DFT (r2SCAN) run on tetragonal WSi2 [I4/mmm, no. 139], -2.4% biaxial strain in the (001) plane, other dimensions held finished: density of states within about 0.2 eV of the Fermi level = 0.073 states/eV per atom
DFT-PBE run on RhNiCu [I4mm], +2% biaxial strain in the (001) plane finished: density of states within about 0.2 eV of the Fermi level = 1.256 states/eV per atom, mean Fermi velocity = 2.771 10⁵ m/s, spin polarisation near the Fermi level = -45.96 %, largest spin moment on one atom = 0.712 μB, energy relative to the unstrained cell = 3.821 meV/atom